Relaxed structures from a DFT study of HfCp(NMe2)3 adsorbed on hydroxylated anatase TiO2(001), with 4.7 terminal OH per nm²

They can include metastable forms and reference structures, such as a clean host or a free molecule. Learned potentials proposed many of the starting structures, and made any amorphous part.

A slab (C11H35HfN3O78Ti36), relaxed in r2SCAN+rVV10 with the first 63 atoms held:
164
Lattice="11.3252 0 0 0 11.3252 0 0 0 36" pbc="T T F"
H 8.209 0.358 5
H 1.219 0.565 5.51
H 5.074 3.08 5.616
O 7.602 0.597 5.709
H 11.316 2.146 5.725
O 0.296 0.587 5.818
O 3.492 0.589 5.821
H 3.692 1.567 5.768
H 7.426 2.144 5.76
O 11.254 3.138 5.788
O 4.137 3.077 5.883
O 7.269 3.125 5.881
O 0.017 5.879 6.621
O 3.733 5.895 6.627
O 7.56 5.909 6.598
O 11.28 9.149 6.622
O 3.805 9.166 6.598
O 7.571 9.197 6.658
Ti 11.31 4.165 7.205
Ti 3.755 10.856 7.22
Ti 7.536 10.867 7.233
Ti 3.772 4.221 7.28
Ti 7.527 4.213 7.252
Ti 11.322 10.812 7.269
Ti -0.001 7.499 7.414
Ti 3.772 7.538 7.405
Ti 7.549 7.511 7.417
O 9.453 11.131 7.65
O 5.666 11.151 7.643
O 1.909 3.917 7.657
O 9.411 4.004 7.693
O 5.644 4.198 7.778
O 5.663 7.532 7.775
O 9.434 7.519 7.785
O 1.884 7.566 7.78
O 1.871 10.9 7.752
O 3.765 3.738 9.233
O 7.541 3.722 9.218
O 11.323 3.737 9.187
O 7.551 11.246 9.197
O 11.315 11.25 9.237
O 3.781 11.277 9.204
O 3.774 7.502 9.328
O 7.546 7.479 9.333
O 11.324 7.494 9.337
Ti 1.874 3.714 9.639
Ti 9.431 3.734 9.633
Ti 5.655 11.305 9.639
Ti 9.438 11.298 9.65
Ti 5.659 3.75 9.663
Ti 1.887 7.501 9.727
Ti 5.658 7.518 9.728
Ti 9.437 7.51 9.728
Ti 1.89 11.271 9.658
O 1.877 1.839 10.058
O 5.665 1.846 10.059
O 9.434 1.844 10.06
O 1.883 5.615 10.093
O 5.657 5.631 10.125
O 9.435 5.617 10.103
O 1.894 9.389 10.119
O 5.66 9.404 10.093
O 9.427 9.398 10.096
O 1.891 11.292 11.65
O 5.644 11.283 11.6
O 9.445 11.296 11.635
O 1.886 3.727 11.675
O 5.674 3.728 11.692
O 9.415 3.729 11.681
O 1.868 7.513 11.67
O 5.665 7.516 11.699
O 9.441 7.509 11.689
Ti 1.876 9.412 12.044
Ti 5.657 9.41 12.031
Ti 9.443 9.415 12.032
Ti 5.657 1.829 12.068
Ti 1.88 1.853 12.108
Ti 9.451 1.862 12.1
Ti 1.867 5.608 12.092
Ti 5.671 5.589 12.122
Ti 9.436 5.598 12.127
O 3.769 9.414 12.44
O 7.547 9.426 12.424
O 11.323 9.431 12.443
O 7.547 1.82 12.504
O 3.781 1.864 12.525
O 11.32 1.866 12.538
O 3.777 5.636 12.526
O 11.317 5.596 12.548
O 7.541 5.635 12.584
O 5.671 1.359 13.959
O 1.918 1.564 14.05
O 1.887 6.032 13.989
O 1.883 9.379 14.002
O 5.662 9.432 13.982
O 9.432 9.376 13.979
O 9.397 1.606 14.073
O 5.63 5.747 14.127
O 9.451 5.843 14.085
Ti 7.547 9.372 14.342
Ti 7.541 1.331 14.444
Ti 3.77 9.393 14.358
Ti 11.318 9.398 14.38
Ti 0.007 1.405 14.541
Ti 3.795 1.359 14.481
Ti 0.009 6.079 14.532
Ti 3.767 6.074 14.466
Ti 7.557 6.034 14.565
O 3.819 7.742 15.133
O 7.523 7.742 15.143
O 11.302 7.765 15.191
O 3.748 11.016 15.182
O 7.593 11.005 15.161
O 11.3 11.003 15.22
O 4.089 2.449 15.882
O 0.031 2.483 15.857
O 7.165 2.466 15.866
H 3.828 3.418 15.914
H 0.156 3.966 15.897
O 3.353 4.903 15.852
O 0.272 4.983 15.917
H 6.202 2.493 16.033
H 7.515 4.03 15.996
H 2.387 4.867 15.996
O 7.608 5.019 16.015
H 1.069 11.119 17.158
H 10.668 2.07 17.268
H 8.606 0.837 17.507
H 3.254 1.242 17.644
H 8.487 3.026 17.832
H 10.048 11.198 17.852
H 9.91 4.026 18.115
C 1.522 11.268 18.129
C 9.444 0.71 18.196
N 10.264 1.944 18.231
H 3.292 4.605 18.21
C 2.685 0.699 18.386
C 9.389 3.126 18.438
H 0.903 5.236 18.524
H 3.87 3.078 18.875
C 3.234 3.937 19.075
H 9.045 0.495 19.19
N 1.869 3.523 19.331
C 1.06 10.743 19.365
H 9.113 3.21 19.491
C 0.992 4.684 19.467
H 0.196 10.108 19.5
Hf 0.777 1.867 19.559
C 2.934 0.66 19.779
H 11.305 4.383 19.77
H 3.639 4.481 19.941
H 1.36 5.366 20.245
H 3.74 1.159 20.296
C 1.935 11.183 20.387
H 10.282 0.18 21.184
N 11.207 2.067 21.376
H 1.851 10.957 21.439
C 10.398 0.988 21.911
H 0.741 3.88 22.005
H 9.39 1.337 22.174
C 0.086 3.094 22.378
H 10.458 3.554 22.679
H 10.844 0.557 22.82
H 0.544 2.676 23.286

A slab (C11H35HfN3O78Ti36), relaxed in r2SCAN+rVV10 with the first 63 atoms held:
164
Lattice="11.3252 0 0 0 11.3252 0 0 0 36" pbc="T T F"
H 8.209 0.358 5
H 1.219 0.565 5.51
H 5.074 3.08 5.616
O 7.602 0.597 5.709
H 11.316 2.146 5.725
O 0.296 0.587 5.818
O 3.492 0.589 5.821
H 3.692 1.567 5.768
H 7.426 2.144 5.76
O 11.254 3.138 5.788
O 4.137 3.077 5.883
O 7.269 3.125 5.881
O 0.017 5.879 6.621
O 3.733 5.895 6.627
O 7.56 5.909 6.598
O 11.28 9.149 6.622
O 3.805 9.166 6.598
O 7.571 9.197 6.658
Ti 11.31 4.165 7.205
Ti 3.755 10.856 7.22
Ti 7.536 10.867 7.233
Ti 3.772 4.221 7.28
Ti 7.527 4.213 7.252
Ti 11.322 10.812 7.269
Ti -0.001 7.499 7.414
Ti 3.772 7.538 7.405
Ti 7.549 7.511 7.417
O 9.453 11.131 7.65
O 5.666 11.151 7.643
O 1.909 3.917 7.657
O 9.411 4.004 7.693
O 5.644 4.198 7.778
O 5.663 7.532 7.775
O 9.434 7.519 7.785
O 1.884 7.566 7.78
O 1.871 10.9 7.752
O 3.765 3.738 9.233
O 7.541 3.722 9.218
O 11.323 3.737 9.187
O 7.551 11.246 9.197
O 11.315 11.25 9.237
O 3.781 11.277 9.204
O 3.774 7.502 9.328
O 7.546 7.479 9.333
O 11.324 7.494 9.337
Ti 1.874 3.714 9.639
Ti 9.431 3.734 9.633
Ti 5.655 11.305 9.639
Ti 9.438 11.298 9.65
Ti 5.659 3.75 9.663
Ti 1.887 7.501 9.727
Ti 5.658 7.518 9.728
Ti 9.437 7.51 9.728
Ti 1.89 11.271 9.658
O 1.877 1.839 10.058
O 5.665 1.846 10.059
O 9.434 1.844 10.06
O 1.883 5.615 10.093
O 5.657 5.631 10.125
O 9.435 5.617 10.103
O 1.894 9.389 10.119
O 5.66 9.404 10.093
O 9.427 9.398 10.096
O 1.886 11.292 11.649
O 5.64 11.284 11.6
O 9.442 11.296 11.633
O 1.883 3.727 11.675
O 5.668 3.729 11.692
O 9.412 3.73 11.681
O 1.865 7.512 11.672
O 5.666 7.516 11.699
O 9.439 7.51 11.69
Ti 1.874 9.412 12.042
Ti 5.658 9.41 12.028
Ti 9.442 9.416 12.031
Ti 5.649 1.831 12.067
Ti 1.866 1.851 12.111
Ti 9.449 1.862 12.097
Ti 1.87 5.606 12.095
Ti 5.669 5.59 12.124
Ti 9.431 5.598 12.128
O 3.768 9.414 12.433
O 7.548 9.433 12.423
O 11.321 9.436 12.442
O 7.541 1.826 12.499
O 3.772 1.865 12.524
O 11.313 1.87 12.539
O 3.777 5.636 12.534
O 11.316 5.595 12.549
O 7.538 5.633 12.587
O 5.662 1.358 13.956
O 1.889 6.018 13.996
O 1.883 9.377 13.999
O 5.661 9.425 13.978
O 9.432 9.384 13.983
O 1.905 1.553 14.051
O 9.391 1.593 14.066
O 5.63 5.75 14.134
O 9.448 5.853 14.082
Ti 3.772 9.39 14.349
Ti 7.546 9.381 14.342
Ti 7.533 1.341 14.434
Ti 11.319 9.402 14.378
Ti 3.785 1.357 14.472
Ti 0.008 6.069 14.527
Ti 3.768 6.071 14.481
Ti 11.314 1.395 14.556
Ti 7.555 6.04 14.572
O 3.812 7.744 15.139
O 7.522 7.753 15.147
O 11.309 7.764 15.185
O 3.751 11.008 15.177
O 7.577 11.011 15.168
O 11.317 10.992 15.242
O 7.176 2.505 15.821
O 0.009 2.447 15.89
O 4.045 2.452 15.868
H 3.812 3.429 15.91
H 0.12 3.953 15.916
O 3.366 4.92 15.888
O 0.25 4.965 15.902
H 6.223 2.531 16.031
H 7.555 4.059 16.037
H 2.404 4.898 16.048
O 7.624 5.049 16.034
H 9.555 8.666 16.794
H 1.754 10.923 17.191
H 8.139 0.403 17.315
H 2.837 0.989 17.335
H 0.509 1.587 17.277
H 0.577 8.722 17.47
H 9.534 2.655 17.622
H 8.336 9.529 17.747
C 9.257 8.952 17.808
C 2.075 0.401 17.85
N 0.913 1.26 18.185
H 2.147 2.978 18.198
C 8.423 0.842 18.259
H 9.05 8.019 18.348
C 9.165 2.03 18.423
C 0.227 8.949 18.483
N 10.305 9.711 18.463
C 1.391 2.503 18.83
H 2.504 11.317 18.767
H 0.562 3.197 18.96
H 0.099 7.996 19.013
H 1.025 9.499 18.999
Hf 10.607 0.168 19.31
C 8.155 0.31 19.544
C 9.344 2.243 19.814
H 1.839 2.273 19.798
H 7.62 10.72 19.753
H 9.858 3.079 20.267
C 8.716 1.183 20.511
H 0.18 9.043 21.109
N 0.204 11.148 21.096
H 8.68 1.057 21.582
H 0.246 1.884 21.557
C 0.449 9.878 21.753
C 0.466 0.917 22.014
H 1.506 9.769 22.034
H 1.521 0.933 22.323
H 11.183 9.793 22.676
H 11.184 0.832 22.928
